DFT results

Compound, Space group, Case, Theory, Remark, Result
an isolated pair of neutral Li and Cr atoms, -, "lowest electronic state found, spin-unrestricted", scalar-relativistic r2SCAN, -, expectation value of S² at a separation of 1.3 Å 8.89; expectation value of S² at a separation of 1.4 Å 8.89; expectation value of S² at a separation of 1.5 Å 8.88; expectation value of S² at a separation of 1.6 Å 8.87; expectation value of S² at a separation of 1.8 Å 8.86; expectation value of S² at a separation of 2 Å 8.88
Al substituting for Co at the Σ3 (112)[1-10] symmetric tilt grain boundary in fluorite CoSi2, -, areal solute density 0.96 atoms/nm², r²SCAN, -, "min. Al-Co interatomic distance, d_min 2.32 Å; min. Al-Si interatomic distance, d_min 2.47 Å; q_Bader(Al solute) 1.94 e; normal expansion relative to the clean grain boundary 0.06 Å"
wurtzite gallium nitride, P63mc, "Zn incorporated on the Ga sublattice, charge 0, spin 1/2, about Cs symmetry, nucleus: N with 3 Ga at 1.91 to 1.93 Å and 1 Zn at 1.99 Å, 3.32 Å from the atom with the most spin, mean of 2 alike", PBEsol on HSE06 geometries, -, isotropic ¹⁴N hfcc 1.32 MHz; axial part b of the ¹⁴N hyperfine interaction (A∥ = a_iso + 2b) 2.40 MHz; ¹⁴N nuclear quadrupole coupling constant -0.81 MHz; integrated spin magnetization in the atom's Voronoi volume 0.046 electrons
reaction Ir(MeCp)* → Ir* + (MeCp)* on Ir(211), -, -, harmonic transition-state theory on RPBE//rev-vdW-DF2, DFT didn't follow the whole path; the saddle is mainly another motion than the bond's breaking, "log10 k_fwd (s⁻¹) at 200 °C -2.5; log10 k_fwd (s⁻¹) at 300 °C 0.2; log10 k_fwd (s⁻¹) at 400 °C 2.2; common logarithm of the rate constant of the back reaction in s⁻¹ per site, at 300 °C and unit coverages 2.6"
"freestanding HfO2 membrane with (001) faces and 3 cation layers, derived from the tetragonal P42/nmc polymorph", -, "3.6 x 3.6 x 5.2 Å reference cell for hkl, uncovered surfaces, symmetry kept fixed", r2SCAN on r2SCAN+rVV10 geometries, not checked against measurements, E_rel of the parent crystal (reference: bulk monoclinic P21/c) 147.5 meV per cation
amorphous SiO2 with 4.1 OH per nm², -, "reaction O-H* + Hf(NMe2)4 → O-Hf(NMe2)3* + HNMe2 (Hf(NMe2)4 = tetrakis(dimethylamido)hafnium) at a full inhibitor layer of acetic acid (bound by AcOH + OH* → C2H3O2* + H2O; 3.4 per nm²), less one molecule per cell,, 1.45 nm² cell, gas at 10 Pa", transition-state theory on ωB97M-V//r2SCAN+rVV10, "not checked against measurements; from a constrained structure, not a true saddle; one patch of a glass that a learned potential made; the slab has a lower form; with estimated vibrations", "Arrhenius activation energy of the reaction from the adsorbed state at 250 °C 0.20 eV; log10 of the first-order rate constant for reaction of the adsorbed species, in s⁻¹, at 250 °C 11.1; log10 of the rate constant of the reverse reaction in s⁻¹ at 250 °C -3.3; lg of the reactive collision probability at the surface at 250 °C -1.9"
Y_Zr–V_O pair at the 180° (010) DW in polar o-phase ZrO2 (Pca2_1), -, "wall: locally Pbca with tetragonal pattern reversed and polar layers in register, charge: +1, defect positions: (0, 0, 0) and (0.25, -0.25, -0.25) in nonpolar parent cell, site: O (CN 3), wall area per complex: 54 Å²", r2SCAN on r2SCAN+rVV10 geometries, "not checked against measurements; the defect partly reverses its neighbours; the defect changes its form as the wall passes; uncorrected for its images' field, which can attract the wall", unsigned energy difference of the defect between the two domains 0.139 eV
bare NiAl(110), -, "surface Ni atom (bonded to 6 Al and 4 Ni, and to O of the adsorbate; 0.2 Å below the adsorbate-free surface's top heavy atom) beside intact adsorbed OH, coverage 1.08 per nm²", r2SCAN on r2SCAN+rVV10 geometries, -, "net Bader charge of the nickel atom in the ground state -1.35 e; QTAIM charge of Ni in the presence of the core hole, including the hole's charge -0.64 e"
C2H4* dissociation to 2 CH2* on the Co/Si termination of CoSi(100), -, -, r2SCAN+rVV10//rev-vdW-DF2, the same calculation in rev-vdW-DF2 missed its lab check; the slab's lower magnetic state isn't used, "forward barrier E_a,fwd, referenced to the adsorbed reactant 1.10 eV; transition-state energy relative to the gas-phase reactant -0.37 eV"
the gas-phase dissociative ionization e⁻ + PF3 → PF2 + F⁺ + 2 e⁻, -, -, PBE0-D3(BJ)//ωB97X-D3(BJ), not checked against measurements, 0 K thermochemical threshold energy 22.85 eV
C, Fd-3m, "Y on C's site, in its lowest form at each charge", DD-r2SCAN, -, isotropic elastic dipole in charge state -1 with the Fermi level at the VBM (positive for lattice expansion) 51.3 eV
dissociation of SiCl3OCH(CH2N(CH3)2)(CH3)* into dmap* and SiCl3* on Ni/Si-terminated NiSi(111), -, dmap: 1-dimethylamino-2-propoxide, harmonic transition-state theory on RPBE//rev-vdW-DF2, "it probably has a faster way to split; only an estimate, as no saddle converged; the reactant is unbound in this method, so this means little", log10 k_fwd (s⁻¹) at 200 °C -6.3; log10 k_fwd (s⁻¹) at 300 °C -3.1; log10 k_fwd (s⁻¹) at 400 °C -0.9